Calculated properties

Q: What does DFT-r2SCAN give for a Zn atom (bonded to 5 O; 3.68 Å from the defect) at interstitial H (charge -1; as H on metal; nearest metals Zn at 1.6 Å, Zn at 1.8 Å, In at 2.2 Å, Zn at 2.6 Å and Zn at 3.4 Å) in amorphous In-Zn oxide (In:Zn = 1:3) (remark: not checked against measurements; a learned potential made the glass; usually not the lowest form at this charge; includes a lasting rearrangement of the glass; without the cell's charged background, about 0.2 eV higher per unit of positive charge; with the core hole its sign may differ)?
A: The initial-state contribution to the Zn 1s binding energy shift from the average over Zn atoms in the defect-free film is -0.01 eV and the Zn 1s binding energy shift in the initial-state approximation, relative to the same atom without the defect is 0.07 eV.

Q: What does DFT-r2SCAN give for a Zn atom (bonded to 4 O; 3.01 Å from the defect) at interstitial H (charge -1; as H on metal; nearest metals Zn at 1.7 Å, Zn at 1.9 Å, Zn at 2.1 Å, Ga at 2.7 Å and Zn at 2.7 Å) in amorphous InGaZnO4 of low density (5.53 g/cm³) (remark: not checked against measurements; a learned potential made the glass; usually not the lowest form at this charge; without the cell's charged background, about 0.2 eV higher per unit of positive charge; with the core hole its sign may differ)?
A: The initial-state contribution to the Zn 1s binding energy shift from the average over Zn atoms in the defect-free film is -0.06 eV and the Zn 1s binding energy shift in the initial-state approximation, relative to the same atom without the defect is -0.05 eV.

Task: estimate the DFT-r2SCAN result for a Zn atom (bonded to 3 O; to 4 O without the defect; 2.58 Å from the defect) at an O vacancy holding two H (charge +2; as one H on metal and a hydroxyl; the missing O was bonded to 2 In and 2 Zn; nearest metals Zn at 1.9 Å, In at 2.2 Å, In at 2.2 Å, Zn at 2.6 Å and Zn at 3.5 Å) in amorphous mixed oxide of indium, gallium and zinc in the atomic proportions 2:1:1 (remark: not checked against measurements; a learned potential made the glass; without the cell's charged background, about 0.2 eV higher per unit of positive charge; with the core hole its sign may differ).
Answer: initial-state contribution to the Zn 1s binding energy shift from the average over Zn atoms in the defect-free film 1.12 eV and Zn 1s binding energy shift in the initial-state approximation, relative to the same atom without the defect 0.93 eV

Q: What does DFT-r2SCAN give for a Zn atom (bonded to 4 O and 1 H; to 4 O without the defect; 1.99 Å from the defect) at an O vacancy holding two H (charge 0; as two H on metals; the missing O was bonded to 2 In and 1 Zn; nearest metals In at 2.1 Å, In at 2.1 Å, Zn at 2.2 Å, In at 3.2 Å and Zn at 3.2 Å) in amorphous mixed oxide of indium, gallium and zinc in the atomic proportions 5:1:3 (remark: not checked against measurements; a learned potential made the glass; with the core hole its sign may differ)?
A: The initial-state contribution to the Zn 1s binding energy shift from the average over Zn atoms in the defect-free film is 0.14 eV and the Zn 1s binding energy shift in the initial-state approximation, relative to the same atom without the defect is 0.04 eV.